Computed values

Calculations on orthorhombic NiLaON [Pmmm, no. 47] with GAM (remark: doubtful: it includes the strain energy of another functional's geometry) yield a mixing energy relative to LaNiO2 and LaNiN2 in the P4/mmm structure of -20.90 meV per atom.